Simulation summary

DFT (r2SCAN) predicts that an O vacancy with added H and F near the interface of amorphous Al2O3 on β-Ga2O3(-201) (within non-crystalline Al₂O₃, 1.1 Å from interface no. 1) (remark: one site in one model; a lower structure may be missing; its depth differs with its charge; not checked against measurements) has a passivation reaction energy (negative if exothermic) exchanging atoms with H2 molecules and F2 molecules (Fermi level at mid-gap of β-Ga2O3) of -6.35 eV and a passivation reaction energy (negative if exothermic) from HF (Fermi level at mid-gap of β-Ga2O3) of -3.53 eV.